DFT results

Compound & Space group & Functional & Average interband contribution to Im(ε) in the 800–2500 nm range \\
\hline
Tm2Au2Sn & #136 & r²SCAN & 45 \\
Nb3SiN & #63 & r²SCAN & 48 \\
Hf3TiSb2As2 & #156 & r²SCAN & 34 \\
TbCoC2 & #38 & r²SCAN & 17 \\
SrAg2AlSi & #44 & r²SCAN & 12 \\
Y2Ir5GeB2 & #127 & r²SCAN & 26 \\
La3CO2 & #70 & r²SCAN & 2.5 \\
Mg2Zn5Ga4 & #71 & r²SCAN & 80 \\
TaIrPd & Cmcm & r²SCAN & 29 \\
Pa3Be2Si4 & #12 & r²SCAN & 42 \\
Pd4Au3Bi2 & C2/m & r²SCAN & 36 \\
La2Pd2Te & #127 & r²SCAN+rVV10 & 28 \\